First-principles data

r2SCAN molecular dynamics gives a recoil event initiated on the sulfur sublattice of WS2 (2H polytype, 3-fold W-coordinated, 150-atom supercell at 0 K, r2SCAN+rVV10 lattice constants, recoil along [-0.18 -0.82 1 0.12], 50° from the nearest bond direction, impact parameter 0.8 Å to the W atom 3.9 Å ahead, single trajectory at a 11.9 eV recoil) a total number of atoms left in interstitial, off-lattice or antisite positions of 2, a number of atoms relocated to another lattice site of their own species of 0.00 and a final distance of the primary recoil atom from its original lattice site of 2.0 Å.